First-principles data

Crystal & Case & Method & Remark & Molecular adsorption energy (negative if bound) [eV] \\
\hline
amorphous SiO2 with 4.1 Si-CH3 per nm² & aniline adsorbed, 1.45 nm² cell & r2SCAN+rVV10 & not checked against measurements; one patch of a glass that a learned potential made; the slab may have a lower form & -0.83 \\